Ge1 Sc1 Zn2 (P4/mmm, #123) | r2SCAN | atomic volume: 16.3 A^3/atom
Ga2Si2O7 (P21/c), element: Si | r²SCAN, with a core hole | mean Si 2p3/2 BE (with core hole): 99.56 eV | span of 2p3/2 XPS binding energies over all silicon sites: 0.00 eV
Mg1 Pt3 (Pm-3m, #221), (221) face | PBEsol | vacuum work function: 4.73 eV
Ba24 Bi15 N1 O64 (R3m, #160) | r2SCAN | heat of formation: -1.89 eV/atom
Ca1 O6 Sr2 U1 (P21/c, #14) | r2SCAN | elongation of the crystal's equilibrium form: 1.04 | flatness of the equilibrium crystal shape: 1.01 | percentage of total facet area from the dominant form in the equilibrium morphology: 25 % | Wulff-shape surface energy Σγ_hkl A_hkl/ΣA_hkl: 1.11 J/m2 | ΔE_f (5 nm particle): -3.261 eV/atom | sphericity (Wulff construction): 0.952
SmGa (Fm-3m), no spin | r2SCAN | heat of formation: -0.33 eV/atom
HfTaFe4 (P-3m1) | r2SCAN | heat of formation: -0.16 eV/atom
Ca4Zr3TiO12 (P-1) | HSE06 | atomic volume: 12.4 A^3/atom
tetragonal Fe2B, (211) face | RPBE | vacuum work function: 4.64 eV; vs measured: Fe2B (I4/mcm): work function 3.3 eV
Hg1 Ti6 Tl1 (Pm-3, #200) | r2SCAN | maximum local moment m_max: 0.48 Bohr magnetons | saturation magnetisation μ_0M_s: 0.00 T | magnitude of the spin polarisation P at the Fermi energy: 0.00 % | energy by which FM order is favored over the best competing order: -7 meV per magnetic atom
Cu1 Ge1 Li2 (F-43m, #216) | r2SCAN | shear modulus: 48 GPa | Young modulus: 116 GPa
K2 Pt1 Te2 (Immm, #71) | r²SCAN+rVV10 | atomic volume: 31.8 A^3/atom
Sc2Hf3N4 (Immm) | r2SCAN | shear modulus: 139 GPa | Young modulus: 344 GPa
Ba1 O3 Si1 (C2/c, #15) | DD-r²SCANH with spin-orbit coupling | calculated band gap: 8.30 eV
La1 Sb1 Zr1 (I4/mmm, #139) | r2SCAN | magnetic moment per atom: 0.00 μB per atom
Na6 O36 Pb1 Ru5 Sr18 (P-3, #147) | r2SCAN | atomic volume: 14.2 A^3/atom
chalcopyrite CuAlSe2 (I-42d, #122) | the study of doping limits (r²SCAN, against HSE06's band edges) | E_CBM − E_pin for n-type doping: 1.14 eV | Fermi-level limit for hole doping, measured upward from the top of the valence band: -0.29 eV | larger of the n-type and p-type doping limits: 1.14 eV
As2 Ge1 Mg1 (I-42d, #122), germanium-site antimony (SbGe) | r²SCAN, against HSE06's band edges | defect donor level below the conduction band edge: 0.28 eV | energy separation between the deepest defect level and the nearest band edge: 0.28 eV
Mo1 N2 Ti1 (P63/mmc, #194), non-spin-polarized | r2SCAN | calculated band gap: 0.00 eV
Bi1 I1 In2 Se4 (Pnma, #62) | r²SCAN+rVV10 | bulk modulus: 23 GPa
Ba1 Ca3 O12 Ti4 (P4/mmm, #123), element: O, u: Ti 0.1 | r²SCAN+U with 0.1 eV on Ti | O vacancy formation energy E_vac at the surface: 5.28 eV
Hf4Ru5In (R-3m) | r2SCAN | shear modulus: 102 GPa | Young modulus: 263 GPa
Ir1 Mg3 O6 (R-3, #148) | r²SCANh | maximum local moment m_max: 1.25 Bohr magnetons | saturation magnetisation μ_0M_s: 0.00 T | energy by which FM order is favored over the best competing order: -37 meV per magnetic atom
α-Ti (P63/mmc), (11-20) surface | r2SCAN | specific surface energy: 2.03 J/m2; vs measured: Ti (P63/mmc): mean surface energy 1.7 J/m²
Ga1 In3 Rh4 (P4/mmm, #123) | r2SCAN | magnetic moment per atom: 0.00 μB per atom
HoZr2Pb (Cmcm) | r2SCAN | heat of formation: -0.43 eV/atom
Hf4 Ni1 Si1 (P4/mcc, #124) | r2SCAN | shear modulus: 53 GPa | Young modulus: 140 GPa
Ga1 Lu15 O16 Se8 (Cm, #8), (010) face | r2SCAN | specific surface energy: 1.02 J/m2
perovskite InCrO3, (121) face | HSE06, as a correction to r²SCAN+U+rVV10 | ionisation potential at the HSE06 level: 7.09 eV | depth of the HSE06 conduction band minimum below the vacuum level: 3.99 eV
double perovskite Ba2ZnUO6 | r²SCAN+rVV10 | magnetic moment per atom: 0.00 μB per atom
kesterite Ag2ZnGeS4 (I-4), (101) surface | r2SCAN | specific surface energy: 0.42 J/m2
Al1 In3 O6 (R-3, #148), cobalt interstitial (Co_i) | r²SCAN, against HSE06's band edges | energy separation between the deepest defect level and the nearest band edge: 1.58 eV